formula & space group & system & functional & remark & computed bandgap energy [eV] \\
\hline
Sc$_{4}$Se$_{3}$O$_{4}$ & Amm2 & - & HSE06 & doubtful: the k-mesh, or the interpolation on it, may be too coarse & 0.71 \\
α-Zn$_{2}$V$_{2}$O$_{7}$ & - & - & HISS & - & 4.68 \\
O1-NiO$_{2}$ & P-3m1 & -1.6% [1-100] uniaxial strain & HSE06+D3 & doubtful: two programs disagree under rVV10 & 2.69 \\
calcium beryllium nitride CaBe$_{2}$N$_{2}$ & I4/mcm & - & MN12-SX & - & 3.97 \\